{"compound": "MnS2", "space_group": "Pm", "system": "neutral S vacancy (site 2 of 4), 24-atom cell, Mn-rich", "method": "HSE06", "remark": "doubtful: it includes the strain energy of another functional's geometry", "defect formation energy [eV]": -0.25}
{"compound": "K2CdSn", "space_group": "Cmcm", "system": "neutral Cd_i, 32-atom supercell, elemental reference states", "method": "LDA", "remark": "doubtful: it includes the strain energy of another functional's geometry", "defect formation energy [eV]": 0.74}